Relaxed structures from a DFT study of a neutral As atom on Si's site in clean Si(001)-2×1, with its top layer of Ge

They can include metastable forms and reference structures, such as a clean host or a free molecule. Learned potentials proposed many of the starting structures, and made any amorphous part.

A slab (AsGe16H32Si207, net moment 1 μB), relaxed in r2SCAN+rVV10 with the first 64 atoms held:
256
Lattice="15.3748 0 0 0 15.3748 0 0 0 32.5" pbc="T T F"
H 1.133 1.922 6
H 2.711 1.922 6
H 4.977 1.922 6
H 6.554 1.922 6
H 8.82 1.922 6
H 10.398 1.922 6
H 12.664 1.922 6
H 14.242 1.922 6
H 1.133 5.766 6
H 2.711 5.766 6
H 4.977 5.766 6
H 6.554 5.766 6
H 8.82 5.766 6
H 10.398 5.766 6
H 12.664 5.766 6
H 14.242 5.766 6
H 1.133 9.609 6
H 2.711 9.609 6
H 4.977 9.609 6
H 6.554 9.609 6
H 8.82 9.609 6
H 10.398 9.609 6
H 12.664 9.609 6
H 14.242 9.609 6
H 1.133 13.453 6
H 2.711 13.453 6
H 4.977 13.453 6
H 6.554 13.453 6
H 8.82 13.453 6
H 10.398 13.453 6
H 12.664 13.453 6
H 14.242 13.453 6
Si 0 1.922 6.968
Si 3.844 1.922 6.968
Si 7.687 1.922 6.968
Si 11.531 1.922 6.968
Si 0 5.766 6.968
Si 3.844 5.766 6.968
Si 7.687 5.766 6.968
Si 11.531 5.766 6.968
Si 0 9.609 6.968
Si 3.844 9.609 6.968
Si 7.687 9.609 6.968
Si 11.531 9.609 6.968
Si 0 13.453 6.968
Si 3.844 13.453 6.968
Si 7.687 13.453 6.968
Si 11.531 13.453 6.968
Si 0 0 8.327
Si 3.844 0 8.327
Si 7.687 0 8.327
Si 11.531 0 8.327
Si 0 3.844 8.327
Si 3.844 3.844 8.327
Si 7.687 3.844 8.327
Si 11.531 3.844 8.327
Si 0 7.687 8.327
Si 3.844 7.687 8.327
Si 7.687 7.687 8.327
Si 11.531 7.687 8.327
Si 0 11.531 8.327
Si 3.844 11.531 8.327
Si 7.687 11.531 8.327
Si 11.531 11.531 8.327
Si 1.922 0 9.682
Si 5.766 0 9.687
Si 9.61 0 9.681
Si 13.453 0 9.687
Si 1.922 3.844 9.681
Si 5.765 3.844 9.687
Si 9.609 3.844 9.682
Si 13.453 3.844 9.687
Si 1.922 7.688 9.682
Si 5.766 7.687 9.687
Si 9.609 7.688 9.681
Si 13.453 7.688 9.687
Si 1.922 11.531 9.681
Si 5.765 11.531 9.687
Si 9.609 11.531 9.681
Si 13.453 11.531 9.687
Si 1.922 1.922 11.037
Si 5.766 1.922 11.048
Si 9.61 1.922 11.038
Si 13.453 1.922 11.048
Si 1.922 5.766 11.037
Si 5.765 5.766 11.048
Si 9.609 5.766 11.037
Si 13.453 5.766 11.048
Si 1.922 9.61 11.038
Si 5.766 9.609 11.048
Si 9.609 9.609 11.038
Si 13.453 9.609 11.048
Si 1.921 13.453 11.038
Si 5.766 13.453 11.048
Si 9.61 13.453 11.038
Si 13.453 13.453 11.048
Si 0.006 1.922 12.401
Si 3.838 1.921 12.401
Si 7.694 1.921 12.401
Si 11.525 1.922 12.401
Si 0.006 5.766 12.401
Si 3.837 5.766 12.401
Si 7.693 5.766 12.401
Si 11.525 5.766 12.401
Si 0.006 9.609 12.401
Si 3.838 9.61 12.402
Si 7.693 9.609 12.401
Si 11.525 9.61 12.401
Si 0.006 13.452 12.402
Si 3.837 13.453 12.401
Si 7.694 13.453 12.401
Si 11.526 13.453 12.401
Si 0.007 0 13.76
Si 3.832 -0.001 13.76
Si 7.694 -0.001 13.761
Si 11.52 0 13.76
Si 0.012 3.844 13.76
Si 3.837 3.844 13.76
Si 7.701 3.843 13.759
Si 11.526 3.844 13.76
Si 0.006 7.687 13.761
Si 3.83 7.688 13.76
Si 7.693 7.687 13.76
Si 11.518 7.688 13.76
Si 0.011 11.53 13.761
Si 3.837 11.532 13.761
Si 7.701 11.531 13.76
Si 11.525 11.532 13.761
Si 1.919 -0.001 15.139
Si 13.451 0 15.099
Si 1.925 3.844 15.139
Si 5.77 3.843 15.097
Si 9.613 3.843 15.138
Si 13.457 3.844 15.1
Si 1.917 7.688 15.14
Si 5.761 7.689 15.1
Si 9.605 7.688 15.139
Si 13.448 7.688 15.1
Si 1.924 11.531 15.139
Si 5.77 11.533 15.1
Si 9.614 11.532 15.139
Si 13.456 11.53 15.102
Si 5.762 15.373 15.1
Si 9.606 15.373 15.139
Si 5.766 1.922 16.448
Si 13.456 1.922 16.45
Si 5.765 5.765 16.448
Si 5.764 9.612 16.45
Si 1.922 1.921 16.505
Si 9.612 1.921 16.504
Si 1.919 5.765 16.506
Si 9.609 5.766 16.505
Si 13.451 5.767 16.451
Si 1.918 9.61 16.506
Si 9.608 9.61 16.506
Si 13.449 9.607 16.454
Si 1.922 13.452 16.507
Si 5.77 13.453 16.455
Si 9.611 13.453 16.508
Si 13.454 13.454 16.451
Si 3.873 1.921 17.835
Si 7.66 1.92 17.833
Si 11.563 1.919 17.835
Si 15.348 1.92 17.838
Si 3.872 5.768 17.834
Si 7.657 5.765 17.834
Si 11.558 5.768 17.839
Si 15.343 5.764 17.839
Si 3.869 9.615 17.836
Si 7.656 9.617 17.835
Si 11.556 9.608 17.842
Si 15.343 9.609 17.84
Si 15.347 13.449 17.838
Si 3.874 13.452 17.838
Si 7.663 13.45 17.845
Si 11.562 13.452 17.838
Si 3.911 0 19.195
Si 7.668 0.003 19.198
Si 11.602 0 19.197
Si 3.868 3.846 19.191
Si 7.629 3.841 19.191
Si 11.563 3.841 19.191
Si 15.31 3.841 19.198
Si 3.899 7.692 19.191
Si 7.656 7.691 19.185
Si 11.589 7.686 19.205
Si 15.341 7.685 19.199
Si 3.871 11.533 19.201
Si 7.629 11.53 19.208
Si 11.555 11.533 19.199
Si 15.306 11.529 19.2
Si 15.351 15.371 19.196
Si 1.948 -0.001 20.461
Si 9.641 0.003 20.465
Si 1.901 3.846 20.463
Si 9.592 3.836 20.459
Si 1.94 7.69 20.461
Si 9.615 7.707 20.464
Si 1.896 11.531 20.464
Si 9.594 11.52 20.477
Si 5.793 -0.001 20.641
Si 5.746 3.831 20.635
Si 13.428 3.838 20.644
Si 5.785 7.716 20.631
Si 13.424 11.524 20.647
Si 13.481 15.367 20.647
Si 13.472 7.687 20.65
Si 5.742 11.531 20.651
Si 1.925 1.922 21.799
Si 9.623 1.924 21.813
Si 1.924 5.77 21.803
Si 9.627 5.769 21.767
Si 1.913 9.609 21.805
Si 9.583 9.606 21.831
Si 1.922 13.454 21.806
Si 9.614 13.454 21.801
Si 5.764 1.917 22.035
Si 13.458 1.914 22.036
Si 5.726 5.777 21.986
Si 13.437 5.758 22.032
Si 13.428 9.606 22.046
Si 13.448 13.444 22.041
Si 5.768 13.457 22.039
Si 5.769 9.617 22.054
Si 3.767 1.791 23.303
Si 11.473 1.756 23.324
Si 0.084 2.044 23.3
Si 7.764 2.054 23.294
Si 0.07 5.636 23.3
As 7.775 5.759 23.263
Si 3.767 5.904 23.319
Si 11.428 5.883 23.301
Si 11.432 9.43 23.321
Si 3.76 9.48 23.301
Si 0.063 9.733 23.3
Si 7.768 9.708 23.311
Si 0.074 13.318 23.306
Si 7.771 13.337 23.301
Si 11.448 13.545 23.308
Si 3.768 13.583 23.305
Ge 8.637 0.012 24.12
Ge 2.908 3.843 24.11
Ge 10.602 3.809 24.094
Ge 0.927 7.687 24.118
Ge 2.904 11.532 24.114
Ge 10.569 11.492 24.107
Ge 0.938 15.366 24.115
Ge 8.445 7.761 24.561
Ge 3.318 0 24.917
Ge 0.529 3.842 24.91
Ge 8.202 3.861 24.904
Ge 3.31 7.699 24.927
Ge 0.524 11.524 24.912
Ge 8.197 11.532 24.895
Ge 11.015 15.339 24.925
Ge 11 7.645 24.957

A slab (AsGe16H32Si207, net moment 1 μB), relaxed in r2SCAN+rVV10 with the first 64 atoms held:
256
Lattice="15.3748 0 0 0 15.3748 0 0 0 32.5" pbc="T T F"
H 1.133 1.922 6
H 2.711 1.922 6
H 4.977 1.922 6
H 6.554 1.922 6
H 8.82 1.922 6
H 10.398 1.922 6
H 12.664 1.922 6
H 14.242 1.922 6
H 1.133 5.766 6
H 2.711 5.766 6
H 4.977 5.766 6
H 6.554 5.766 6
H 8.82 5.766 6
H 10.398 5.766 6
H 12.664 5.766 6
H 14.242 5.766 6
H 1.133 9.609 6
H 2.711 9.609 6
H 4.977 9.609 6
H 6.554 9.609 6
H 8.82 9.609 6
H 10.398 9.609 6
H 12.664 9.609 6
H 14.242 9.609 6
H 1.133 13.453 6
H 2.711 13.453 6
H 4.977 13.453 6
H 6.554 13.453 6
H 8.82 13.453 6
H 10.398 13.453 6
H 12.664 13.453 6
H 14.242 13.453 6
Si 0 1.922 6.968
Si 3.844 1.922 6.968
Si 7.687 1.922 6.968
Si 11.531 1.922 6.968
Si 0 5.766 6.968
Si 3.844 5.766 6.968
Si 7.687 5.766 6.968
Si 11.531 5.766 6.968
Si 0 9.609 6.968
Si 3.844 9.609 6.968
Si 7.687 9.609 6.968
Si 11.531 9.609 6.968
Si 0 13.453 6.968
Si 3.844 13.453 6.968
Si 7.687 13.453 6.968
Si 11.531 13.453 6.968
Si 0 0 8.327
Si 3.844 0 8.327
Si 7.687 0 8.327
Si 11.531 0 8.327
Si 0 3.844 8.327
Si 3.844 3.844 8.327
Si 7.687 3.844 8.327
Si 11.531 3.844 8.327
Si 0 7.687 8.327
Si 3.844 7.687 8.327
Si 7.687 7.687 8.327
Si 11.531 7.687 8.327
Si 0 11.531 8.327
Si 3.844 11.531 8.327
Si 7.687 11.531 8.327
Si 11.531 11.531 8.327
Si 1.922 0 9.681
Si 5.766 0 9.687
Si 9.61 0 9.681
Si 13.453 0 9.687
Si 1.921 3.843 9.682
Si 5.765 3.844 9.687
Si 9.609 3.844 9.682
Si 13.453 3.844 9.687
Si 1.922 7.687 9.681
Si 5.766 7.687 9.687
Si 9.61 7.687 9.682
Si 13.453 7.687 9.687
Si 1.922 11.531 9.681
Si 5.765 11.531 9.687
Si 9.609 11.531 9.682
Si 13.453 11.531 9.687
Si 1.921 1.922 11.038
Si 5.766 1.922 11.048
Si 9.61 1.922 11.038
Si 13.453 1.922 11.048
Si 1.921 5.765 11.037
Si 5.766 5.765 11.048
Si 9.61 5.765 11.038
Si 13.453 5.766 11.048
Si 1.921 9.609 11.037
Si 5.765 9.609 11.048
Si 9.61 9.609 11.037
Si 13.453 9.609 11.048
Si 1.921 13.453 11.037
Si 5.765 13.453 11.048
Si 9.61 13.453 11.037
Si 13.453 13.454 11.047
Si 0.005 1.921 12.403
Si 3.837 1.922 12.401
Si 7.694 1.921 12.401
Si 11.526 1.922 12.402
Si 0.006 5.765 12.402
Si 3.837 5.765 12.401
Si 7.694 5.765 12.401
Si 11.526 5.765 12.402
Si 0.006 9.609 12.402
Si 3.837 9.609 12.4
Si 7.694 9.609 12.401
Si 11.526 9.61 12.401
Si 0.006 13.453 12.401
Si 3.837 13.454 12.4
Si 7.694 13.453 12.401
Si 11.526 13.454 12.401
Si 0.006 -0.001 13.762
Si 3.831 0.001 13.761
Si 7.695 -0.001 13.761
Si 11.52 0 13.761
Si 0.012 3.843 13.761
Si 3.837 3.844 13.76
Si 7.702 3.843 13.76
Si 11.526 3.843 13.761
Si 0.006 7.687 13.761
Si 3.83 7.687 13.759
Si 7.694 7.687 13.76
Si 11.519 7.688 13.76
Si 0.01 11.532 13.761
Si 3.834 11.532 13.757
Si 7.7 11.531 13.759
Si 11.526 11.532 13.76
Si 1.919 0.001 15.14
Si 5.762 0 15.1
Si 9.607 -0.001 15.14
Si 1.926 3.844 15.14
Si 5.77 3.842 15.097
Si 9.615 3.842 15.139
Si 13.457 3.842 15.103
Si 1.918 7.688 15.139
Si 5.761 7.688 15.098
Si 9.606 7.687 15.138
Si 13.449 7.687 15.101
Si 1.923 11.534 15.137
Si 5.767 11.534 15.094
Si 9.614 11.533 15.138
Si 13.455 11.531 15.103
Si 13.449 15.372 15.102
Si 5.767 5.764 16.447
Si 5.761 9.614 16.443
Si 5.764 13.452 16.449
Si 1.924 1.923 16.509
Si 5.769 1.922 16.451
Si 9.615 1.921 16.507
Si 13.458 1.919 16.453
Si 1.921 5.766 16.507
Si 9.613 5.765 16.505
Si 13.453 5.765 16.452
Si 1.917 9.612 16.504
Si 9.61 9.611 16.504
Si 13.45 9.607 16.453
Si 1.92 13.454 16.507
Si 9.61 13.452 16.508
Si 13.449 13.451 16.456
Si 3.877 1.923 17.839
Si 7.663 1.918 17.836
Si 11.566 1.913 17.839
Si 15.35 1.922 17.842
Si 3.875 5.767 17.835
Si 7.661 5.762 17.832
Si 11.561 5.763 17.841
Si 15.346 5.763 17.84
Si 3.869 9.62 17.83
Si 7.654 9.619 17.826
Si 11.557 9.604 17.841
Si 15.344 9.609 17.84
Si 3.872 13.459 17.836
Si 7.657 13.453 17.835
Si 11.556 13.452 17.847
Si 15.345 13.453 17.84
Si 3.914 0.003 19.2
Si 15.349 -0.001 19.201
Si 3.876 3.848 19.197
Si 7.638 3.841 19.194
Si 11.571 3.836 19.193
Si 15.314 3.844 19.202
Si 3.896 7.697 19.183
Si 7.658 7.694 19.173
Si 11.589 7.684 19.205
Si 15.341 7.685 19.198
Si 3.865 11.539 19.195
Si 7.619 11.532 19.196
Si 11.551 11.524 19.202
Si 15.305 11.531 19.199
Si 7.666 15.37 19.196
Si 11.593 15.372 19.209
Si 1.949 0.002 20.463
Si 1.907 3.846 20.465
Si 9.603 3.807 20.459
Si 1.94 7.69 20.459
Si 9.61 7.684 20.461
Si 1.895 11.536 20.462
Si 9.578 11.526 20.47
Si 9.628 15.373 20.475
Si 5.798 0.008 20.644
Si 5.757 3.829 20.64
Si 5.787 7.718 20.614
Si 5.737 11.548 20.643
Si 13.424 11.528 20.649
Si 13.481 0.001 20.653
Si 13.435 3.835 20.652
Si 13.472 7.679 20.653
Si 1.934 1.924 21.805
Si 9.648 1.909 21.827
Si 9.691 5.74 21.754
Si 1.937 5.771 21.804
Si 1.915 9.611 21.797
Si 9.602 9.598 21.813
Si 9.61 13.445 21.808
Si 1.924 13.456 21.807
Si 5.732 5.79 21.975
Si 13.447 5.757 22.045
Si 5.746 9.623 22.027
Si 13.451 9.604 22.038
Si 13.455 13.45 22.039
Si 5.773 13.467 22.044
Si 5.794 1.92 22.051
Si 13.45 1.917 22.051
As 7.802 5.707 23.24
Si 3.784 1.798 23.3
Si 11.457 1.833 23.317
Si 0.086 2.051 23.299
Si 7.798 2.078 23.313
Si 0.085 5.63 23.304
Si 11.44 5.812 23.309
Si 3.78 5.907 23.318
Si 3.754 9.492 23.299
Si 11.45 9.486 23.308
Si 0.076 9.734 23.305
Si 7.731 9.809 23.303
Si 0.078 13.324 23.308
Si 7.775 13.364 23.311
Si 3.772 13.594 23.308
Si 11.458 13.585 23.307
Ge 0.942 0.001 24.116
Ge 8.673 0.032 24.117
Ge 2.924 3.845 24.116
Ge 0.94 7.682 24.114
Ge 8.708 7.814 24.098
Ge 2.904 11.546 24.114
Ge 10.594 11.541 24.113
Ge 10.772 3.822 24.432
Ge 3.322 0.011 24.917
Ge 11.04 0.011 24.902
Ge 0.545 3.841 24.916
Ge 3.321 7.704 24.922
Ge 11.054 7.65 24.893
Ge 0.527 11.529 24.916
Ge 8.215 11.572 24.926
Ge 8.273 3.857 24.96

A slab (AsGe16H32Si207, net moment 1 μB), relaxed in r2SCAN+rVV10 with the first 64 atoms held:
256
Lattice="15.3748 0 0 0 15.3748 0 0 0 32.5" pbc="T T F"
H 1.133 1.922 6
H 2.711 1.922 6
H 4.977 1.922 6
H 6.554 1.922 6
H 8.82 1.922 6
H 10.398 1.922 6
H 12.664 1.922 6
H 14.242 1.922 6
H 1.133 5.766 6
H 2.711 5.766 6
H 4.977 5.766 6
H 6.554 5.766 6
H 8.82 5.766 6
H 10.398 5.766 6
H 12.664 5.766 6
H 14.242 5.766 6
H 1.133 9.609 6
H 2.711 9.609 6
H 4.977 9.609 6
H 6.554 9.609 6
H 8.82 9.609 6
H 10.398 9.609 6
H 12.664 9.609 6
H 14.242 9.609 6
H 1.133 13.453 6
H 2.711 13.453 6
H 4.977 13.453 6
H 6.554 13.453 6
H 8.82 13.453 6
H 10.398 13.453 6
H 12.664 13.453 6
H 14.242 13.453 6
Si 0 1.922 6.968
Si 3.844 1.922 6.968
Si 7.687 1.922 6.968
Si 11.531 1.922 6.968
Si 0 5.766 6.968
Si 3.844 5.766 6.968
Si 7.687 5.766 6.968
Si 11.531 5.766 6.968
Si 0 9.609 6.968
Si 3.844 9.609 6.968
Si 7.687 9.609 6.968
Si 11.531 9.609 6.968
Si 0 13.453 6.968
Si 3.844 13.453 6.968
Si 7.687 13.453 6.968
Si 11.531 13.453 6.968
Si 0 0 8.327
Si 3.844 0 8.327
Si 7.687 0 8.327
Si 11.531 0 8.327
Si 0 3.844 8.327
Si 3.844 3.844 8.327
Si 7.687 3.844 8.327
Si 11.531 3.844 8.327
Si 0 7.687 8.327
Si 3.844 7.687 8.327
Si 7.687 7.687 8.327
Si 11.531 7.687 8.327
Si 0 11.531 8.327
Si 3.844 11.531 8.327
Si 7.687 11.531 8.327
Si 11.531 11.531 8.327
Si 1.922 0 9.681
Si 5.766 0 9.687
Si 9.61 0 9.681
Si 13.453 0 9.687
Si 1.922 3.844 9.681
Si 5.765 3.844 9.687
Si 9.609 3.844 9.682
Si 13.453 3.844 9.687
Si 1.922 7.688 9.682
Si 5.766 7.687 9.687
Si 9.61 7.688 9.682
Si 13.453 7.687 9.687
Si 1.922 11.531 9.681
Si 5.765 11.531 9.687
Si 9.609 11.531 9.681
Si 13.453 11.531 9.687
Si 1.922 1.922 11.037
Si 5.766 1.922 11.048
Si 9.609 1.922 11.037
Si 13.453 1.922 11.047
Si 1.922 5.766 11.037
Si 5.765 5.766 11.048
Si 9.609 5.766 11.037
Si 13.453 5.766 11.048
Si 1.922 9.61 11.038
Si 5.766 9.609 11.048
Si 9.609 9.609 11.038
Si 13.453 9.609 11.047
Si 1.921 13.453 11.038
Si 5.765 13.453 11.048
Si 9.609 13.453 11.038
Si 13.453 13.453 11.048
Si 0.006 1.921 12.401
Si 3.837 1.922 12.401
Si 7.694 1.921 12.401
Si 11.525 1.922 12.401
Si 0.006 5.766 12.401
Si 3.837 5.766 12.402
Si 7.694 5.766 12.401
Si 11.525 5.766 12.401
Si 0.006 9.609 12.401
Si 3.838 9.61 12.402
Si 7.693 9.609 12.401
Si 11.525 9.61 12.401
Si 0.005 13.453 12.402
Si 3.837 13.453 12.401
Si 7.694 13.453 12.401
Si 11.525 13.453 12.401
Si 0.006 0 13.761
Si 3.831 0 13.759
Si 7.694 -0.001 13.761
Si 11.519 0 13.76
Si 0.013 3.843 13.759
Si 3.837 3.844 13.76
Si 7.7 3.843 13.759
Si 11.525 3.844 13.76
Si 0.006 7.688 13.76
Si 3.831 7.688 13.761
Si 7.693 7.687 13.761
Si 11.518 7.688 13.76
Si 0.011 11.53 13.761
Si 3.837 11.532 13.761
Si 7.7 11.531 13.76
Si 11.525 11.532 13.761
Si 1.918 -0.001 15.139
Si 9.607 -0.001 15.139
Si 13.449 0.001 15.1
Si 1.925 3.843 15.139
Si 5.769 3.843 15.098
Si 9.613 3.843 15.138
Si 13.458 3.843 15.099
Si 1.918 7.688 15.139
Si 5.761 7.689 15.1
Si 9.606 7.688 15.139
Si 13.448 7.688 15.099
Si 1.924 11.531 15.139
Si 5.77 11.532 15.1
Si 9.613 11.532 15.139
Si 13.456 11.531 15.102
Si 5.761 15.373 15.099
Si 5.765 1.921 16.448
Si 5.765 5.765 16.448
Si 13.453 5.766 16.449
Si 1.921 1.921 16.506
Si 9.611 1.921 16.505
Si 13.453 1.923 16.452
Si 1.921 5.765 16.506
Si 9.609 5.765 16.505
Si 1.92 9.61 16.507
Si 5.765 9.611 16.451
Si 9.608 9.61 16.507
Si 13.45 9.608 16.454
Si 1.923 13.452 16.507
Si 5.768 13.453 16.453
Si 9.611 13.453 16.508
Si 13.454 13.454 16.451
Si 3.872 1.918 17.835
Si 7.659 1.919 17.832
Si 11.56 1.921 17.84
Si 15.346 1.921 17.839
Si 3.873 5.767 17.835
Si 7.657 5.766 17.835
Si 11.56 5.766 17.835
Si 15.345 5.765 17.838
Si 3.871 9.613 17.837
Si 7.658 9.615 17.838
Si 11.556 9.61 17.842
Si 15.344 9.61 17.839
Si 3.874 13.449 17.838
Si 7.662 13.45 17.841
Si 11.562 13.453 17.839
Si 15.347 13.453 17.837
Si 7.665 0.001 19.196
Si 11.598 0 19.2
Si 15.348 -0.001 19.199
Si 3.868 3.843 19.19
Si 7.625 3.84 19.188
Si 11.556 3.846 19.195
Si 15.31 3.843 19.198
Si 3.907 7.69 19.193
Si 7.659 7.689 19.19
Si 11.59 7.684 19.198
Si 15.348 7.687 19.198
Si 3.877 11.53 19.203
Si 7.627 11.532 19.205
Si 11.553 11.534 19.2
Si 15.311 11.532 19.197
Si 3.91 15.371 19.194
Si 1.947 -0.001 20.461
Si 9.635 0.001 20.466
Si 1.901 3.845 20.462
Si 9.583 3.841 20.463
Si 1.946 7.691 20.462
Si 9.625 7.705 20.464
Si 1.901 11.531 20.462
Si 9.589 11.524 20.475
Si 5.743 3.827 20.633
Si 13.426 3.84 20.644
Si 5.788 7.713 20.639
Si 13.472 7.69 20.642
Si 13.428 11.535 20.641
Si 5.791 15.367 20.64
Si 5.747 11.521 20.656
Si 13.478 15.371 20.651
Si 1.924 1.922 21.8
Si 9.615 1.925 21.808
Si 1.928 5.768 21.801
Si 9.591 5.772 21.778
Si 1.929 9.611 21.806
Si 9.568 9.609 21.819
Si 1.923 13.453 21.804
Si 9.607 13.455 21.807
Si 5.762 1.911 22.03
Si 13.455 1.921 22.041
Si 5.74 5.766 21.99
Si 13.456 5.766 22.027
Si 13.464 9.612 22.029
Si 13.448 13.449 22.045
Si 5.77 13.45 22.039
Si 5.806 9.614 22.068
Si 3.768 1.786 23.302
Si 11.462 1.769 23.317
Si 0.082 2.048 23.303
Si 7.759 2.039 23.29
Si 0.081 5.639 23.306
As 7.759 5.796 23.295
Si 11.434 5.821 23.282
Si 3.774 5.896 23.313
Si 3.783 9.478 23.297
Si 11.455 9.549 23.277
Si 7.801 9.591 23.345
Si 0.082 9.739 23.305
Si 0.077 13.32 23.305
Si 7.765 13.315 23.314
Si 3.769 13.577 23.302
Si 11.445 13.573 23.311
Ge 2.913 3.839 24.111
Ge 10.562 3.794 24.129
Ge 0.943 7.689 24.119
Ge 2.914 11.523 24.113
Ge 10.535 11.55 24.136
Ge 0.94 15.369 24.115
Ge 8.628 15.371 24.12
Ge 10.624 7.694 24.545
Ge 0.533 3.842 24.914
Ge 8.153 3.864 24.896
Ge 3.327 7.695 24.92
Ge 8.067 7.718 24.926
Ge 0.533 11.53 24.917
Ge 8.168 11.483 24.888
Ge 3.319 15.369 24.915
Ge 11.008 15.36 24.924
